DFT results

| Crystal | Space group | System | Method | Remark | Result |
|---|---|---|---|---|---|
| rock-salt CaSe | Fm-3m | +1.5% uniaxial strain along [111] | PBEsol on HSE06 bands + spin-orbit coupling | - | orientation-averaged electron mobility at 300 K 65.98 cm²/Vs; μ_e along the stress axis at 300 K 65.80 cm²/Vs; average μ_e perpendicular to the stress direction at T = 300 K 66.06 cm²/Vs; p-type carrier mobility at 300 K (orientational average) 41.60 cm²/Vs; μ_h along the stress axis at 300 K 31.21 cm²/Vs; μ_p (⊥ stress, avg., 300 K) 46.80 cm²/Vs |
| Ag8SeF6 | R-3 | - | DFT-r2SCAN | - | volumetric mass density 7.524 g/cm3; mean nearest-neighbor separation 2.285 angstrom; cell length a 8.460 angstrom; lattice constant c 11.28 angstrom; average of the 6 shortest interatomic distances from the Se site 2.708 angstrom |
| IrSF | P3m1 | - | rVV10 | without LO-TO splitting | highest Γ-point phonon frequency 443 1/cm |
| AuMoZr2 | Fm-3m | on the lattice of Ti2MoAu | DFT-r2SCAN | - | theoretical E_g 0.0 eV |